[r2SCAN+rVV10] (20-3) Sc2Ti3Sb2S12 surface in C2/m, monoclinic (remark: may be polar): specific surface energy = 0.54 J m-2
[hybrid DFT (HSE06)] Al12W5O33 in R-3, rhombohedral: theoretical electronic band gap = 3.83 eV
[r2SCAN+rVV10] MnFeSnSe3 in Pm, monoclinic: crystal density = 5.60 g/cm^3, decomposition energy ΔE_d (compound minus competing phases) = 73 meV/atom, E_coh per atom = 3.85 eV per atom, electronic DOS g(E_F) = 0.31 per eV per atom
[DFT (r2SCAN)] Sc3BeC2H2F in P63mc, hexagonal: average volume per atom = 10.5 Å³ per atom
[r2SCAN+U] Cu2ZnO4 in I41/a, tetragonal: ΔE_f = -0.84 eV per atom
[DFT (r2SCAN)] LaGaWO6 in P63/m: crystal density = 6.87 g/cm^3, decomposition energy ΔE_d (compound minus competing phases) = 224 meV/atom, E_coh per atom = 6.08 eV per atom
[r2SCAN+U] FeReO4 in P21212, orthorhombic: magnetic moment = 0.00 μB per atom
[DFT (r2SCAN)] V4MnFe2 in C2/m, monoclinic: average volume per atom = 12.8 Å³ per atom
[r2SCAN+rVV10] Mn2Au3Sb3 in P4/mmm, tetragonal: crystal density = 10.75 g/cm^3, decomposition energy ΔE_d (compound minus competing phases) = 155 meV/atom, E_coh per atom = 3.39 eV per atom, electronic DOS g(E_F) = 0.39 per eV per atom
[DFT (r2SCAN)] Fe3H in I4/mmm, tetragonal: ΔE_f = 0.04 eV per atom
[r2SCAN+U] Cu2GaO4 in Imma: K_0 = 191 GPa
[DFT (r2SCAN)] Ag4RuO5 in P-1, triclinic: largest atomic magnetic moment = 1.30 μB, volume magnetization μ_0M = 0.00 T, magnetic energy difference ΔE = E_other − E_FM (lowest-energy other order) = -65 meV per magnetic atom
[r2SCAN+U] Ni2InGaO5 in P-1: magnetic moment = 0.06 μB per atom
[r2SCAN+rVV10] GaSiAsO5 in P21/c, monoclinic: theoretical smallest direct gap = 4.47 eV
[r2SCANh] lead phosphate (Pb3(PO4)2) in C2/c, monoclinic: theoretical electronic band gap = 4.56 eV
[DFT (r2SCAN)] ZrNbN2 in R-3m, rhombohedral: crystal density = 7.75 g/cm^3, decomposition energy ΔE_d (compound minus competing phases) = 109 meV/atom, E_coh per atom = 6.96 eV per atom, electronic DOS g(E_F) = 0.35 per eV per atom
[G0W0 with the Wannier-Mott model (from r2SCAN)] Na2Cd2ZrO5 in P-1: lowest direct exciton energy (G0W0+BSE) = 3.52 eV
[DFT (r2SCAN)] zinc thiogallate (ZnGa2S4) in P-3m1, trigonal, (20-21) face: specific surface energy = 0.11 J m-2
[DFT (r2SCAN)] W3Ge2 in C2/m: ΔE_f = 0.10 eV per atom
[DFT (r2SCAN)] YNb3C3 in R3m, rhombohedral: crystal density = 6.99 g/cm^3, decomposition energy ΔE_d (compound minus competing phases) = 65 meV/atom, E_coh per atom = 7.18 eV per atom, electronic DOS g(E_F) = 0.31 per eV per atom
[DFT (r2SCAN)] Ag2InGe in P63/mmc, hexagonal: crystal density = 8.70 g/cm^3, decomposition energy ΔE_d (compound minus competing phases) = 199 meV/atom, E_coh per atom = 2.85 eV per atom, electronic DOS g(E_F) = 0.28 per eV per atom
[DFT (r2SCAN)] Hf2B in P-3m1, trigonal: average volume per atom = 18.1 Å³ per atom
[r2SCAN+rVV10] Cr3S4-type tricobalt tetraselenide: crystal density = 7.05 g/cm^3, E_coh per atom = 4.00 eV per atom, electronic DOS g(E_F) = 0.13 per eV per atom [expt.: Co3Se4 (bornhardtite, Fd-3m): density = 6.166 g/cm³ (calculated from X-ray cell)]
[r2SCAN+rVV10] InC in F-43m, cubic: crystal density = 6.29 g/cm^3, decomposition energy ΔE_d (compound minus competing phases) = 1332 meV/atom, E_coh per atom = 3.85 eV per atom, electronic DOS g(E_F) = 0.68 per eV per atom